DFT results

1. tetragonal intermetallic Y₃Rh₂Sn (P4/mmm), (110) surface plane, slab thickness = 9.5 Å: HSE work function Φ 3.52 eV